Calculations on Ac2Be2O5 [C2/c] with DFT (r2SCAN) yield a magnetization M of 0.00 Bohr magnetons per atom.
With hybrid DFT (HSE06), we obtain for La3ThW6O24 [P1] a magnetization M of 0.03 Bohr magnetons per atom.
With r²SCAN+rVV10, we obtain for Cs6Li5AlAs2Te2Se2 [Pccm] a magnetization M of 0.00 Bohr magnetons per atom.
With DFT (r2SCAN), we obtain for PtP2O6 [C2/c] a magnetization M of 0.00 Bohr magnetons per atom.